DFT results

RPBE ΔSCF on r2SCAN+rVV10 geometries gives a surface Mo atom (bonded to O and 10 Mo, and to F of the adsorbate; 1.1 Å below the adsorbate-free surface's top heavy atom) beside intact adsorbed CF2 on Mo(110), with half a layer of O in threefold hollows (2×1) (coverage 0.89 per nm²) (remark: its lab check passed, but had no case like this) a Mo 3d5/2 core-level binding energy relative to EF (calibrated against one experimental peak) of 228.09 eV and a ΔBE(Mo 3d5/2) vs. the substrate peak of 0.19 eV.